Computed values

infinite-layer SrFeO2, spin-paired calculation by PBE+U (remark: doubtful: the cell isn't fully relaxed) => calculated band-gap energy 0.0 eV
Sr2TiMnO6 in P4/mmm, -0.8% biaxial strain parallel to (001) by SCAN (remark: not the ground state) => calculated band-gap energy 0.3 eV
GeSi3 in R3m, +2% biaxial strain parallel to (0001) by GW (G0W0 from PBE) => calculated band-gap energy 0.9 eV
Al2AsPO8 in I-4, -1.2% biaxial strain in the (001) plane by HSE06@PBE => calculated band-gap energy 6.7 eV
1T-SnSe2 in P-3m1, +3% shear strain between [1-100] and [11-20] by PBE+D3 => calculated band-gap energy 0.3 eV [experiment: unstrained SnSe2 (P-3m1): band gap 1.0 eV]
Cd8S3Se3Te2 in P4mm by DFT-LDA => calculated band-gap energy 0.0 eV
W2Mo2Se7Te in Cm by HSE06@PBE => calculated band-gap energy 1.3 eV
GaY2BN4 in Cm by HSE06@PBE => calculated band-gap energy 1.5 eV
Ga2NAs in Cm, -0.5% biaxial strain parallel to (001) by vdW-DF-cx => calculated band-gap energy 0.0 eV
MgCd4Se2Te3 in I-4m2 by revPBE => calculated band-gap energy 0.9 eV
CeOSe in F-43m, in the unit cell of CeOS by HSE => calculated band-gap energy 2.3 eV
AgGa2 in R-3m by revPBE => calculated band-gap energy 0.0 eV
Zr2TiPtSi4 in Pm, ε_biax = +2% in the (001) plane, all other strains zero by GGA-PBE => calculated band-gap energy 0.0 eV
wurtzite magnesia in P63mc, [11-20], [1-100] shear strain component = +4.5% by GW (G0W0 from PBEsol) => calculated band-gap energy 5.7 eV [experiment: unstrained MgO (magnesia, Fm-3m): band gap 7.8 eV]
MgCdZn2O4 in P3m1, ε_biax = -2.25% in the (0001) plane, all other strains zero by HSE06@PBE => calculated band-gap energy 1.9 eV
Ti4Al2CN in P-3m1, ε_biax = -1.5% in the (0001) plane, all other strains zero by r2SCAN+rVV10 => calculated band-gap energy 0.0 eV